First-principles data

## RuAsP3 (Pc)
r²SCAN+rVV10 results
shear modulus of elasticity: 107 GPa
modulus of elasticity in tension: 259 GPa

## InCoZr (No. 189)
r²SCAN results
shear modulus of elasticity: 60 GPa
modulus of elasticity in tension: 155 GPa

## SnPt2O6 (No. 162)
r²SCAN results
shear modulus of elasticity: 96 GPa
modulus of elasticity in tension: 249 GPa

## diboron trioxide (No. 9)
r²SCAN results
shear modulus of elasticity: 164 GPa
modulus of elasticity in tension: 381 GPa
expt.: B2O3 (amorphous): shear modulus = 6.9 GPa, Young's modulus = 17 GPa